Computed values

r2SCAN meta-GGA gives a threefold-coordinated Si atom with one dangling bond and three Si neighbours, near the interface between HfO2 and Si(001) (0.6 Å into the Si from interface 1, the upper (001) face of Si against HfO2, total charge 0, reaction: Si-H + HF → Si-F + H2) (remark: one path at one site in one model; not checked against measurements) an E_IS − [E(neutral passivated site) + E(HF, gas)] of 0.02 eV, an energy of the transition state with respect to a lone neutral passivated site and a free HF molecule of 1.24 eV, a final-state energy E_FS measured from the neutral passivated site and gas-phase HF at infinite separation of -0.40 eV and a ΔE(∞), reactants and products each at infinite separation of -0.83 eV.